First-principles data

## interphase-boundary diffusion of Mn along coincidence-matched Cu(111)/Ta-terminated WC-prototype TaN(0001), periodic interface cell with 4:3 surface cells, 30° between the lattices, TaN strain -0.6% × -0.6%
DFT (r2SCAN) results
remark: this method missed its lab check; an idealized interface
activation energy for migration of the Mn–vacancy pair on Cu sites along [1̄01]: 0.75 eV
activation energy for migration of the Mn–vacancy pair on Cu sites along [12̄1]: 0.75 eV